CaSnF6 (space group R-3), temperature: 800
functional: PET-MAD, by heating in classical dynamics
temperature of its mean structure's first change of symmetry in dynamics under a universal potential: 325 K

Ca2Pd3PtAs3 (space group Imm2), temperature: 800
functional: PET-MAD, by heating in classical dynamics
temperature of its mean structure's first change of symmetry in dynamics under a universal potential: 525 K